Calculations on S on C's site next to Si on C's site in 4H-SiC in P63mc (4H polytype, charge 0, on the C site with 4 Si at 1.88 to 1.90 Å and the C site with 4 Si at 1.89 Å) with r2SCAN (remark: such values missed their lab check; the frozen core may make Si's shifts 10 to 20% too large) yield an initial-state Si 2p core-level binding energy shift relative to the pristine crystal for an atom 1.4 Å from the defect center of 0.06 eV, an initial-state Si 2p core-level binding energy shift relative to the pristine crystal for an atom 1.6 Å from the defect center of -2.52 eV, an initial-state Si 2p core-level binding energy shift relative to the pristine crystal for an atom 2.2 Å from the defect center of 0.79 eV, a ΔE_B(Si 2p) relative to the perfect crystal (initial state, mean of 2 atoms 2.7 Å from the defect centre) of -0.35 eV, an initial-state Si 2p core-level binding energy shift relative to the pristine crystal for an atom 3.3 Å from the defect center of 0.62 eV and an initial-state Si 2p core-level binding-energy shift relative to the perfect crystal (single atom 3.6 Å from the defect center, lower value of the 2 inequivalent sites at that distance) of -0.52 eV.